{"formula": "Sc2Ru3Co", "sg": "R-3m", "case": "neutral Co vacancy, 24-atom cell, from the pure elements", "xc": "HSE", "remark": "doubtful: it includes the strain energy of another functional's geometry", "formation energy [eV]": 1.97}
{"formula": "NbW3Mo8", "sg": "Cmmm", "xc": "BEEF-vdW", "density of states within about 0.4 eV of the Fermi level [states/eV per atom]": 0.582}
{"formula": "orthorhombic ZnSiN2", "case": "niobium at the silicon position, 1 in 8", "xc": "r²SCAN+rVV10", "net spin moment of the cell [μB]": 1, "largest spin moment on one atom [μB]": 0.488}
{"formula": "Sc6PtSe5", "sg": "C2/m", "case": "(010) facet, 17.2 Å film", "xc": "GGA-PBEsol", "surface energy [J/m²]": 1.00}
{"formula": "KCuS", "sg": "Pnma", "case": "Ni substituting for Cu, 1 in 8", "xc": "GGA-PBEsol", "calculated gap between filled and empty levels [eV]": 0.000}
{"formula": "MgZn3Ag2F10", "sg": "Cm", "xc": "DFT-LDA", "remark": "doubtful", "hole mass (harmonic mean over directions) [m_e]": 3.522}
{"formula": "TiW4", "sg": "I4/m", "case": "(101) facet, 8.6 Å film", "xc": "DFT-LDA", "work function [eV]": 3.75}
{"formula": "Ag2HgGeS3Se", "sg": "Cm", "case": "(010) surface, 4.0 Å film", "xc": "HSE", "calculated smallest direct gap [eV]": 2.893}
{"formula": "Ta2PdS6", "sg": "C2/m", "case": "bromine at the sulfur position (site 2 of 3), 1 in 18", "xc": "r²SCAN+D3(BJ)-ATM", "density of states within about 0.4 eV of the Fermi level [states/eV per atom]": 0.158}
{"formula": "TiTaMoAl", "sg": "P4mm", "case": "(110) facet, 11.5 Å film", "xc": "PET-MAD-S 1.6 (machine-learned potential)", "surface energy [J/m²]": 2.41}
{"formula": "Ba2Se3", "sg": "Cmc2_1", "case": "(010) facet, 13.2 Å film", "xc": "GGA-PBEsol", "electron affinity [eV]": 2.90}
{"formula": "PtSbSe", "sg": "Pmn21", "case": "(010) surface, 5.2 Å film", "xc": "BEEF-vdW", "remark": "doubtful: it includes the strain energy of another functional's geometry", "surface energy [J/m²]": 1.21}
{"formula": "La3Pt3P2", "sg": "Cmcm", "case": "(010) facet, 11.0 Å film", "xc": "HSE", "density of states within about 0.2 eV of the Fermi level [states/eV per atom]": 0.330}
{"formula": "AuSnAs", "sg": "P3m1", "case": "(11-20) facet, 3.9 Å film", "xc": "GGA-PBEsol", "surface energy [J/m²]": 0.65}
{"formula": "AlB7Sb8", "sg": "Imm2", "xc": "LAK", "hole mass (harmonic mean over directions) [m_e]": 0.249}
{"formula": "Sc2InAlC", "sg": "P4/mmm", "xc": "HSE", "density of states within about 0.4 eV of the Fermi level [states/eV per atom]": 0.159}
{"formula": "CoGaGe", "sg": "F-43m", "case": "(110) facet, 7.9 Å film", "xc": "r²SCAN", "surface energy [J/m²]": 1.33}
{"formula": "AgCu2Sn4", "sg": "R-3m", "case": "(10-11) facet, 11.2 Å film", "xc": "r²SCAN", "surface energy [J/m²]": 0.62}
{"formula": "Zr3Se4Te2", "case": "neutral Se vacancy (site 1 of 2) in a sheet, 27-atom cell", "xc": "HISS", "calculated widest gap near the Fermi level [eV]": 0.857}
{"formula": "Mg5Bi", "sg": "P-62m", "case": "(10-10) facet, 4.8 Å film", "xc": "rMS-RPBEl", "work function [eV]": 3.48}
{"formula": "CoCl3", "case": "neutral chlorine vacancy defect in a sheet, 32-atom cell", "xc": "HSE", "remark": "doubtful: the cell may not be fully relaxed", "ionization energy [eV]": 7.41}
{"formula": "TiV5Sn2", "sg": "P-4m2", "case": "germanium at the tin position, 1 in 8", "xc": "SG4", "substitution energy [eV]": -0.91}
{"formula": "monoclinic Sr2SiO4", "case": "hafnium at the strontium position (8-fold site), 1 in 8", "xc": "r²SCAN+D3(BJ)", "substitution energy [eV]": 4.70}
{"formula": "Pd2In", "sg": "Pnma", "case": "(010) facet, 4.2 Å film", "xc": "r²SCAN", "remark": "doubtful: the cells may differ in a second way, such as a distortion that only some of them made, so their differences needn't come from the stated change", "work function [eV]": 4.48}
{"formula": "Au8Sn", "sg": "I4/mmm", "case": "(001) facet, 4.1 Å film", "xc": "GGA-PBEsol", "work function [eV]": 5.12}
{"formula": "TiCoNiZn", "sg": "F-43m", "case": "(110) facet, 10.2 Å film", "xc": "DFT-LDA", "density of states within about 0.2 eV of the Fermi level [states/eV per atom]": 0.711}
{"formula": "Pb2CGe", "sg": "R3m", "case": "(11-20) facet, 8.1 Å film", "xc": "GGA-PBEsol", "remark": "doubtful: the cells may differ in a second way, such as a distortion that only some of them made, so their differences needn't come from the stated change", "ionization energy [eV]": 3.87}
{"formula": "In6GaP7", "sg": "P1", "case": "neutral indium vacancy defect (site 2 of 3), 28-atom cell", "xc": "HSE", "remark": "doubtful", "net spin moment of the cell [μB]": 3}
{"formula": "LaIr2Ga2", "sg": "P4/nmm", "xc": "BLYP", "remark": "doubtful: it includes the strain energy of another functional's geometry", "formation energy [eV per atom]": -0.71}
{"formula": "VMo2CrN4", "sg": "P-6m2", "case": "(11-20) surface, 5.5 Å film", "xc": "GGA-PBEsol", "work function [eV]": 4.22}
{"formula": "RaPbTeO6", "sg": "P312", "xc": "HSE12s", "calculated band gap [eV]": 3.55}
{"formula": "pyrochlore In2Ge2O7", "case": "calcium at the indium position, 1 in 8", "xc": "GGA-PBEsol", "net spin moment of the cell [μB]": 0.999, "largest spin moment on one atom [μB]": 0.067}